{"compound": "c-In₂O₃", "system": "As-on-O substitution, q = +3, off-site relaxation to a geometry resembling As_i + neighboring vacancy", "method": "DFT-PBEsol", "distance from As to O (the nearest O among the neighbors of As and of its starting site) [Å]": 1.84, "stretching force constant between As and O (the nearest O among the neighbors of As and of its starting site) [eV/Å²]": 13.6, "distance from As to O (the 2nd nearest O among the neighbors of As and of its starting site) [Å]": 1.85, "stretching force constant between As and O (the 2nd nearest O among the neighbors of As and of its starting site) [eV/Å²]": 12.9, "distance from As to In (the nearest In among the neighbors of As and of its starting site) [Å]": 2.55, "stretching force constant between As and In (the nearest In among the neighbors of As and of its starting site) [eV/Å²]": 8.2}
{"compound": "monoclinic HfO₂", "system": "As in an interstitial position, in the q = +3 charge state", "method": "DFT-r2SCAN", "distance from As to O (the nearest O) [Å]": 1.74, "stretching force constant between As and O (the nearest O) [eV/Å²]": 22.7, "distance from As to O (the 2nd nearest O) [Å]": 1.78, "stretching force constant between As and O (the 2nd nearest O) [eV/Å²]": 18.1, "distance from As to O (the 3rd nearest O) [Å]": 1.78, "stretching force constant between As and O (the 3rd nearest O) [eV/Å²]": 16.6}